formula & symmetry & functional & lowest q = 0 optical phonon frequency ν$_{opt}$ (minus sign if imaginary) [cm^-1] \\
\hline
Bi$_4$Sb$_2$Te$_9$ & Cm & PET-MAD-S 1.6+D3(BJ) (machine-learned potential) & 34.44 \\